Simulation summary

According to r²SCAN, ScNbSi (P4/nmm, tetragonal) has a density of 4.93 g/cm³, an energy above competing phases of 0 meV/atom, a cohesive energy of 5.74 eV/atom and a states at Fermi level of 0.47 per eV per atom.
At the r²SCAN+rVV10 level, NdMg (Pm-3m, cubic) shows a density of 4.80 g/cm³, an energy above competing phases of -15 meV/atom and a states at Fermi level of 1.05 per eV per atom.
At the r²SCAN+rVV10 level, Rb2PuSe3 (C2/m) shows a density of 5.47 g/cm³, an energy above competing phases of 8 meV/atom and a cohesive energy of 3.83 eV/atom.
According to r²SCAN+rVV10, CuAlTeSe (Cc, monoclinic) has a density of 5.12 g/cm³, an energy above competing phases of 15 meV/atom and a cohesive energy of 3.82 eV/atom.
According to r²SCAN, NaZnAl (Pnma) has a density of 3.20 g/cm³, an energy above competing phases of 17 meV/atom, a cohesive energy of 2.07 eV/atom and a states at Fermi level of 0.21 per eV per atom.
At the r²SCAN level, TiNb2C2 (C2/c) shows a density of 6.64 g/cm³, an energy above competing phases of 53 meV/atom, a cohesive energy of 7.26 eV/atom and a states at Fermi level of 0.66 per eV per atom.
According to r²SCAN+U, FeV2O6 (C2/m, monoclinic) has a density of 4.13 g/cm³ and an energy above competing phases of 13 meV/atom.
At the r²SCAN level, Hf2N (P4_2/mnm, tetragonal) shows a density of 13.40 g/cm³, an energy above competing phases of 10 meV/atom, a cohesive energy of 7.25 eV/atom and a states at Fermi level of 0.40 per eV per atom.
According to r²SCAN, CaZrO3 (R3c, rhombohedral) has a density of 4.49 g/cm³, an energy above competing phases of 12 meV/atom and a cohesive energy of 6.84 eV/atom. As measured, CaZrO3 (perovskite type, Pnma) has a density of 4.621 g/cm³ (X-ray cell volume).
According to r²SCAN+rVV10, Al2SbAs (P-4m2) has a density of 4.03 g/cm³, an energy above competing phases of 37 meV/atom and a cohesive energy of 3.72 eV/atom.
According to r²SCAN, Ca2AuZn2P3 (P63/mmc) has a density of 5.22 g/cm³, an energy above competing phases of 23 meV/atom, a cohesive energy of 3.47 eV/atom and a states at Fermi level of 0.06 per eV per atom.
At the r²SCAN level, chalcopyrite CuGaSe2 (I-42d, tetragonal) shows a density of 5.54 g/cm³, an energy above competing phases of -42 meV/atom and a cohesive energy of 3.52 eV/atom. In the lab, CuGaSe2 (I-42d) shows a density of 5.57 g/cm³ (chalcopyrite, 298 K) and a cohesive energy of 3.456 eV per atom (heat of atomization).
At the r²SCAN+rVV10 level, Mo3Te3Br (R-3) shows a density of 6.88 g/cm³, an energy above competing phases of 7 meV/atom, a cohesive energy of 4.24 eV/atom and a states at Fermi level of 0.50 per eV per atom.
According to r²SCAN+rVV10, B20 RuGe (P2_13, cubic) has a density of 10.19 g/cm³, an energy above competing phases of 3 meV/atom and a cohesive energy of 5.66 eV/atom.
At the r²SCAN level, La3Ga5O12 (Ia-3d) shows a density of 6.26 g/cm³, an energy above competing phases of -1 meV/atom and a cohesive energy of 5.75 eV/atom.
At the r²SCAN+rVV10 level, NaCl-type ScBi shows a density of 7.88 g/cm³, an energy above competing phases of 6 meV/atom, a cohesive energy of 4.24 eV/atom and a states at Fermi level of 0.16 per eV per atom.